Compound  Symmetry  Case  Functional  Remark  Lattice thermal conductivity along the a axis within a single 100 nm grain [W m⁻¹ K⁻¹]  Single-grain lattice thermal conductivity κl (b axis, 100 nm grain) [W m⁻¹ K⁻¹]  Intragranular κ_lat along the c axis (grain size 100 nm) [W m⁻¹ K⁻¹]
tetragonal AgGaSiS4  I-4, tetragonal  600 K  DFT-r2SCAN  -  0.92  0.92  0.99
orthorhombic SrCaZnSbP  Cmc21, orthorhombic  600 K  r2SCAN+rVV10  -  1.1  0.52  0.63
Ti8GeSi7  P-1  at 600 K  DFT-r2SCAN  metallic, and in good metals electrons carry most of the heat; the lattice part leaves out scattering by electrons, so may be too high  5.4  5.2  5.8
Ba2SrIn2As4  C2/m  at 600 K  r2SCAN+rVV10  -  0.60  1.0  0.55
monoclinic MgZn2TeO6  C2/c, monoclinic  300 K  DFT-r2SCAN  -  4.2  5.5  7.0
trigonal BiMnSbO6  P-31c, trigonal  300 K  r2SCAN+U  -  4.7  4.7  3.4
trigonal Zn3MnS4  P3m1, trigonal  300 K  DFT-r2SCAN  -  8.6  8.6  6.2
orthorhombic Mg3CdO4  Cmmm, orthorhombic  300 K  DFT-r2SCAN  -  5.4  4.9  8.0
rhombohedral Ba2CuO2Cl  R-3m, rhombohedral  300 K  DFT-r2SCAN  -  3.0  3.0  2.1
monoclinic Sc3ZrO6  P21/m, monoclinic  300 K  DFT-r2SCAN  metallic, and in good metals electrons carry most of the heat; the lattice part leaves out scattering by electrons, so may be too high  4.5  10  5.6
leningradite (PbCu3V2O8Cl2)  -  300 K  DFT-r2SCAN  -  1.4  1.0  1.7
MgV(CO3)2  R-3  at 300 K  r2SCAN+U  -  14  14  11
Mg2Pd3O8  C2/m  at 600 K  DFT-r2SCAN  -  3.8  10  11
hexagonal ZnMoN2  P63/mmc, hexagonal  600 K  DFT-r2SCAN  -  7.7  7.7  2.5
Zn3Al2SeS5  R3  at 600 K  DFT-r2SCAN  -  2.5  2.5  2.2
triclinic InSe3  P1, triclinic  600 K  r2SCAN+rVV10  -  0.92  0.34  0.48
monoclinic Cs2Cr2USe6  C2/m, monoclinic  600 K  r2SCAN+rVV10  -  0.75  0.73  0.39
stillwellite-type PrGeBO5  P31  at 600 K  DFT-r2SCAN  -  1.5  1.5  3.0
black dioptase (copper metasilicate)  R-3, rhombohedral  600 K  DFT-r2SCAN  -  2.6  2.6  2.7
rhombohedral Sc6IrO12  R-3, rhombohedral  300 K  DFT-r2SCAN  -  4.1  4.1  4.9
CdBe2Se3  Fdd2  at 300 K  DFT-r2SCAN  -  3.0  2.2  2.6
monoclinic Sr2YBiO6  P21/c, monoclinic  300 K  DFT-r2SCAN  -  2.4  2.4  2.5
rhombohedral Cd2TeSe  R3m, rhombohedral  300 K  r2SCAN+rVV10  -  2.1  2.1  1.7
monoclinic NaMnF4  P21/c, monoclinic  300 K  r2SCAN+U  -  1.8  2.4  2.7